Within DFT (PBE), ScTaO4 (space group P-4m2) is found to have a direction-averaged hole mass mh (harmonic mean) of 1.216 m0.

Within r2SCAN meta-GGA, CdZn3S2Te2 (space group P-4m2) is found to have a calculated band gap Eg of 1.3 eV.